Computed values

| crystal | space group | system | functional | remark | electron band mass [mₑ] | measured |
|---|---|---|---|---|---|---|
| C10H10O4Te2 | P-1, no. 2 | - | r²SCAN+rVV10 | - | 1.35 | - |
| yttrium scandium thallium selenide (YScTl2Se4) | P2/m, no. 10 | - | DFT-r2SCAN | doubtful | 0.86 | - |
| lead mercury telluride (Pb2Hg3Te5) | I-4m2, no. 119 | - | DFT-PBEsol | doubtful: the gap is so narrow that the bands may be inverted | 0.45 | - |
| silver copper aluminum sulfide (AgCuAl2S4) | I-42m, no. 121 | biaxially strained by +0.5% in the (001) plane | DFT-PBEsol | - | 0.21 | - |
| GeH3BCl5NSi | P21/m, no. 11 | - | DFT (LDA) | - | 2.24 | - |
| C6H4Br2O2S | Pc, no. 7 | biaxially strained by -1% in the (001) plane | rVV10 | doubtful | 0.93 | - |
| C5H13Cl3N2Cd | P21, no. 4 | - | HLE17 | - | 1.67 | - |
| scheelite-type BaWO4 | I41/a, no. 88 | - | DFT-PBEsol | doubtful | 1.60 | - |
| ordered PbCdS0.5Se1.5 | Cm, no. 8 | under an applied pressure of 1.5 GPa | WC | doubtful | 0.20 | - |
| Na2CdSiSeS3 | P2, no. 3 | - | DFT-PBEsol | - | 0.26 | - |
| C6H10N4O | P-1, no. 2 | under an applied pressure of 1 GPa | EV93 | - | 3.02 | - |
| strontium lead telluride (SrPb5Te6) | C2/m, no. 12 | - | DFT-HSE06 | - | 0.17 | - |
| CsLuO2 | R-3m | - | DFT-r2SCAN | - | 0.43 | - |
| CoAsO4 | C2/m, no. 12 | - | mBEEF | - | 1.13 | - |
| C4Se6 | P21/c, no. 14 | - | rVV10 | doubtful | 1.37 | - |
| Yb2CN2Cl2 | C2/m, no. 12 | - | DFT-HSE06 | - | 0.95 | - |
| CsBaP | F-43m | - | DFT-PBEsol | - | 0.26 | - |
| fcc Ar | - | - | HSE03 | - | 0.61 | electron mass = 0.5 m_e (solid, from Wannier series of Xe impurity, impurity exciton spectra) |
| C4H15B11Br6Ge | P-1, no. 2 | - | HSE06+D3 | - | 0.98 | - |
| CO2 | Pa-3 | at 2 GPa | r²SCAN-L | - | 0.75 | - |
| K5AgO2Po | P4/mmm, no. 123 | - | WC | - | 0.41 | - |
| TeAsI | P21/m, no. 11 | ε_biax = +2.4% in the (100) plane, all other strains zero | GLLB-SC | - | 0.30 | - |
| magnesium cadmium zinc sulfide (MgCdZnS3) | P63mc, no. 186 | - | DFT-PBEsol | - | 0.17 | - |
| magnesium sulfide (MgS) | R3m, no. 160 | - | TASK | - | 0.32 | - |